When La<sub>2</sub>Fe<sub>2</sub>Ga in #71 is calculated with r2SCAN, the nearest neighbours (Fe–Fe) is 2.58 Å, the nearest neighbours (Fe–Ga) is 2.58 Å and the nearest neighbours (La–Fe) is 3.11 Å. We ran r2SCAN+U on FrCo2F6 in Imma and found that its nearest neighbours (Co–F) is 1.90 Å and its nearest neighbours (Fr–F) is 3.13 Å. We ran r2SCAN+rVV10 on BaRhPdBi<sub>2</sub> in #11 and found that its nearest neighbours (Rh–Bi) is 2.70 Å, its nearest neighbours (Pd–Bi) is 2.75 Å and its nearest neighbours (Ba–Pd) is 3.31 Å. When Rb3Cr(O2)4 in I-42m is calculated with r2SCAN, the nearest neighbours (O–O) is 1.43 Å, the nearest neighbours (Cr–O) is 1.87 Å and the nearest neighbours (Rb–O) is 2.80 Å. We ran r2SCAN+rVV10 on C<sub>13</sub>H<sub>15</sub>AlN<sub>2</sub> in #2 and found that its nearest neighbours (H–C) is 1.08 Å, its nearest neighbours (N–C) is 1.35 Å and its nearest neighbours (N–Al) is 1.91 Å. We ran r2SCAN on Ti<sub>3</sub>PtBe<sub>8</sub> in #160 and found that its nearest neighbours (Be–Be) is 2.21 Å, its nearest neighbours (Pt–Be) is 2.60 Å and its nearest neighbours (Ti–Be) is 2.60 Å. When AgNiInF6 in P-31c is calculated with r2SCAN+U, the nearest neighbours (Ni–F) is 2.01 Å, the nearest neighbours (In–F) is 2.09 Å and the nearest neighbours (Ag–F) is 2.46 Å. We ran r2SCAN on SrY<sub>2</sub>Ga<sub>2</sub> in #127 and found that its nearest neighbours (Ga–Ga) is 2.69 Å, its nearest neighbours (Y–Ga) is 3.15 Å and its nearest neighbours (Sr–Ga) is 3.28 Å. When LaAgCd in P-6m2 is calculated with r2SCAN, the nearest neighbours (Ag–Cd) is 2.87 Å and the nearest neighbours (La–Ag) is 3.38 Å. We ran r2SCAN on Mg8RhGa2 in C2/m and found that its nearest neighbours (Mg–Rh) is 2.65 Å and its nearest neighbours (Mg–Ga) is 2.79 Å. When Hf<sub>3</sub>IrAl<sub>3</sub>Ge<sub>2</sub> in #189 is calculated with r2SCAN, the nearest neighbours (Ir–Al) is 2.55 Å, the nearest neighbours (Al–Ge) is 2.60 Å and the nearest neighbours (Hf–Ir) is 2.75 Å. We ran r2SCAN on La<sub>2</sub>Pd<sub>12</sub>P<sub>7</sub> in #147 and found that its nearest neighbours (Pd–P) is 2.34 Å and its nearest neighbours (La–P) is 3.12 Å. We ran r2SCAN on Mg2Ag5In2 in Amm2 and found that its nearest neighbours (Mg–Ag) is 2.72 Å and its nearest neighbours (Ag–In) is 2.74 Å. We ran r2SCAN+rVV10 on C<sub>5</sub>H<sub>5</sub>N<sub>6</sub>NaO in #14 and found that its nearest neighbours (O–H) is 0.98 Å, its nearest neighbours (C–H) is 1.08 Å, its nearest neighbours (N–N) is 1.32 Å, its nearest neighbours (C–N) is 1.33 Å and its nearest neighbours (Na–O) is 2.36 Å. We ran r2SCAN+rVV10 on GaSiAsSe in #156 and found that its nearest neighbours (Ga–Si) is 2.38 Å, its nearest neighbours (Si–As) is 2.40 Å and its nearest neighbours (Ga–Se) is 2.44 Å. We ran r2SCAN+rVV10 on CdCl2-type CdBr2 in R-3m and found that its nearest neighbours (Cd–Br) is 2.78 Å. When Sr<sub>2</sub>Pt<sub>4</sub>ZnAl<sub>3</sub> in #115 is calculated with r2SCAN, the nearest neighbours (Pt–Al) is 2.52 Å, the nearest neighbours (Pt–Zn) is 2.57 Å and the nearest neighbours (Sr–Pt) is 3.34 Å. When BaZnAl2 in R3m is calculated with r2SCAN, the nearest neighbours (Zn–Al) is 2.55 Å, the nearest neighbours (Al–Al) is 2.76 Å and the nearest neighbours (Ba–Al) is 3.48 Å. When PrNi<sub>9</sub>In<sub>2</sub> in #127 is calculated with r2SCAN, the nearest neighbours (Ni–Ni) is 2.37 Å, the nearest neighbours (Ni–In) is 2.64 Å and the nearest neighbours (Pr–Ni) is 3.04 Å. We ran r2SCAN+rVV10 on CsRb2CdBr5 in I4/mcm and found that its nearest neighbours (Cd–Br) is 2.59 Å, its nearest neighbours (Rb–Br) is 3.34 Å and its nearest neighbours (Cs–Br) is 3.82 Å. We ran r2SCAN on La2Pd3PtGa2 in P3m1 and found that its nearest neighbours (Pd–Ga) is 2.62 Å, its nearest neighbours (Pt–Ga) is 2.62 Å, its nearest neighbours (La–Pd) is 3.04 Å and its nearest neighbours (La–Pt) is 3.06 Å. We ran r2SCAN on ZrIrP in #189 and found that its nearest neighbours (Ir–P) is 2.42 Å and its nearest neighbours (Zr–P) is 2.62 Å. When Ni<sub>3</sub>Al<sub>2</sub> in #194 is calculated with r2SCAN, the nearest neighbours (Ni–Al) is 2.42 Å. We ran r2SCAN+rVV10 on Ba<sub>2</sub>Ir<sub>2</sub>GeSi in #99 and found that its nearest neighbours (Ir–Si) is 2.38 Å, its nearest neighbours (Ir–Ge) is 2.47 Å, its nearest neighbours (Ba–Ge) is 3.31 Å and its nearest neighbours (Ba–Si) is 3.37 Å.